DFT results

Crystal, Space group, Theory, Atomic volume [Å3/atom]
Br4NaNp, Imma, r²SCAN+U, 37.1